First-principles data

| Compound | Symmetry | Method | Result | observed |
|---|---|---|---|---|
| NaPd<sub>8</sub> | I4/mmm | DFT-r2SCAN | formation energy 0.00 eV/atom | - |
| Lu<sub>2</sub>AgAuTe<sub>4</sub> | P2<sub>1</sub> | DFT-HSE06 | calculated least direct gap 1.56 eV | - |
| YPaO4 | P4/mmm | DFT-r2SCAN | density 8.27 g/cm³; energy above competing phases -155 meV/atom; cohesive energy 7.66 eV/atom | - |
| Zr2Cu | I4/mmm | DFT-PBE | bulk modulus 109 GPa | - |
| CuCl3 | R-3 | r²SCAN+rVV10 | largest atomic moment 0.81 μB; magnetisation 0.27 T; lead of parallel spins over the best other order 2 meV per magnetic atom | - |
| Rb<sub>2</sub>LiMoCl<sub>6</sub> | P-3m1 | r²SCAN+U+rVV10 | largest atomic moment 2.12 μB; magnetisation 0.00 T; lead of parallel spins over the best other order -3 meV per magnetic atom | - |
| K<sub>2</sub>CrF<sub>4</sub> | P2<sub>1</sub>/c | r²SCAN+U+rVV10 | formation energy -2.90 eV/atom | - |
| BaGdTh2As4 | R-3m | r²SCAN+rVV10 | density 7.67 g/cm³; energy above competing phases 6 meV/atom; cohesive energy 5.57 eV/atom; states at Fermi level 0.26 per eV per atom | - |
| K<sub>3</sub>SbO<sub>4</sub> | P2/c | DFT-PBE | magnetic moment 0.00 μB/atom | - |
| plumboselite (Pb3O2(SeO3)) | Cmc21 | r²SCAN+rVV10 | bulk modulus 48 GPa | - |
| strontium iron arsenide | I4/mmm | r²SCAN+rVV10 | formation energy -0.65 eV/atom | - |
| La<sub>2</sub>Pt<sub>2</sub>Bi | P4/mbm | DFT-PBE | density 11.28 g/cm³; energy above competing phases 4 meV/atom; cohesive energy 5.50 eV/atom; states at Fermi level 0.56 per eV per atom | - |
| Li<sub>2</sub>NCl<sub>2</sub> | I4/mmm | DFT-r2SCAN | volume 17.2 Å³/atom | - |
| Gd<sub>3</sub>Ag<sub>7</sub>In<sub>2</sub> | I4/mmm | DFT-r2SCAN | bulk modulus 82 GPa | - |
| LiCaP | P4/nmm | LAK | magnetic moment 0.00 μB/atom | - |
| LiGdO2 | Pnma | DFT-PBE | largest atomic moment 6.77 μB; magnetisation 0.00 T; lead of parallel spins over the best other order -6 meV per magnetic atom | - |
| antiferroelectric potassium cyanide | - | DFT-r2SCAN | volume 22.6 Å³/atom | - |
| Be7BAs3 | R3m | DFT-r2SCAN | volume 12.2 Å³/atom | - |
| Li2EuAs2 | I4/mmm | DFT-r2SCAN | formation energy -1.00 eV/atom | - |
| RbFe(SeO<sub>4</sub>)<sub>2</sub> | C2/m | DFT-r2SCAN | magnetic moment 0.00 μB/atom | - |
| Zr3Pd2CuAl3 | P-62m | DFT-r2SCAN | calculated band gap 0.00 eV | - |
| Tl<sub>2</sub>SrO<sub>2</sub>F<sub>4</sub> | Ccce | DFT-r2SCAN | magnetic moment 0.00 μB/atom | - |
| Na2MnH2O | Cmc21 | DFT-r2SCAN | largest atomic moment 3.52 μB; magnetisation 0.00 T; lead of parallel spins over the best other order -121 meV per magnetic atom | - |
| EuGeTaO<sub>6</sub> | P312 | DFT-r2SCAN | density 7.37 g/cm³; energy above competing phases 64 meV/atom; cohesive energy 6.16 eV/atom | - |
| Hf2Zr4BeGa3 | Amm2 | DFT-r2SCAN | density 8.12 g/cm³; energy above competing phases 26 meV/atom; cohesive energy 5.24 eV/atom; states at Fermi level 0.65 per eV per atom | - |
| SO<sub>3</sub>I<sub>2</sub>Cl | C2/m | HSE06+D3 | volume 22.4 Å³/atom | - |
| CeNb<sub>2</sub>O<sub>6</sub> | Cmmm | PBEsol with Hubbard-I f levels | calculated gap in the Hubbard-I limit, where it is zero or a 4f level sets it 0.0 eV | - |
| KMgCoH<sub>6</sub> | C2/m | DFT-PBE | formation energy -0.20 eV/atom | - |
| Na2ZnAc2S5 | P3m1 | r²SCAN+rVV10 | calculated band gap 2.27 eV | - |
| HgB<sub>2</sub>O<sub>3</sub>F | P-3 | r²SCAN+rVV10 | magnetic moment 0.00 μB/atom | - |
| γ-lithium metaborate | - | BEEF-vdW | density 2.81 g/cm³ | LiBO2 (phase not stated): density 2.18 g/cm³ (298 K, monoclinic) |
| LiHfOs2H6 | Fm-3m | DFT-r2SCAN | magnetic moment 0.00 μB/atom | - |